Formula	Space group	Case	Functional	Remark	Result
monoclinic cupric fluoride	-	(010) slab, film thickness 4.6 Å	DFT (PBE)	doubtful	density of states within about 0.2 eV of the Fermi level 1.222 states/eV per atom
P1 Pb1 Te3	R$\bar{3}$	two-dimensional structure, 1L	rev-vdW-DF2	-	formation energy 0.02 eV per atom
W2Mo	Cmmm	(010) surface, 9.5 Å film	DFT (PBEsol)	doubtful: it includes the strain energy of another functional's geometry	surface energy 3.94 J/m²
InGa3Sb3As	Amm2	-	DFT-LDA	-	computed gap between filled and empty levels 0.000 eV
spinel MgRh$_{2}$O$_{4}$	Fd$\bar{3}$m	substitutional Zn on the Mg site, 1/4 substitution	DFT (PBE)	doubtful: it includes the strain energy of another functional's geometry	substitution energy 2.29 eV
Ba1 S1 Sb2 Ti2	P4/mmm	-	DFT (PBEsol)	-	lattice constant a 4.675 Å; lattice constant c 6.494 Å
Ge1 Hf4 O16 Si2 Sn1	P$\bar{4}$m2	-	HSE06@PBE	-	computed widest gap near the Fermi level 5.343 eV; computed gap between filled and empty levels 5.343 eV
skippenite (Bi$_{2}$Se$_{2}$Te)	R$\bar{3}$m	two-dimensional structure, 2-layer stack	PBE+D3(BJ)	-	ionization potential 5.51 eV